First-principles data

crystal & symmetry & theory & remark & result \\
\hline
SnHfO$_{4}$ & I$\bar{4}$m2 & r²SCAN & - & shear modulus 48.8 GPa; Young's modulus 134 GPa; Poisson ratio 0.38; density 7.20 g/cm³; hydrostatic bulk modulus 182 GPa; universal anisotropy index 1.6 \\
Al$_{5}$Cu$_{12}$Y$_{2}$ & R$\bar{3}$m & r²SCAN & - & width of hyperbolic range 0.00 eV; mean interband ε2 from 800 to 2500 nm 57 \\
β-UNa$_{2}$O$_{4}$ & Pbca & r²SCAN shifted to the HSE06 gap & - & onset of direct absorption at 1 per μm 4.48 eV; theoretical onset above band gap 0.43 eV; onset of direct absorption at 10 per μm 4.65 eV; direct absorption at 589 nm 0.00 per μm; efficiency of an ideal solar cell 0.5 μm thick by direct absorption 0.0 % \\
Ag$_{3}$MgBa$_{3}$ & C2/m & r²SCAN & metallic, and in good metals electrons carry most of the heat & bulk over shear modulus 2.34; longitudinal sound speed 2.64 km/s; transverse sound speed 1.38 km/s; mean sound speed 1.54 km/s; Debye temperature 141 K; minimum lattice thermal conductivity 0.28 W/(m K) \\
InAgY & Pnma & r²SCAN & - & resistivity times mean free path along worst axis 28.5 ×10⁻¹⁶ Ω m² \\
Ga$_{5}$IrU & P4/mmm & r²SCAN & - & density 10.2 g/cm³ \\
Sc$_{4}$TeSe$_{2}$ & Cmcm & r²SCAN & - & elastic constant (C11) 127 GPa; elastic constant (C12) 58.3 GPa; elastic constant (C13) 55.2 GPa; elastic constant (C22) 109 GPa; elastic constant (C23) 65.9 GPa; elastic constant (C33) 118 GPa \\
Ni$_{6}$Zr$_{3}$P$_{5}$ & Pmmn & r²SCAN & - & nearest neighbours (Ni–P) 2.21 Å; nearest neighbours (Zr–P) 2.71 Å \\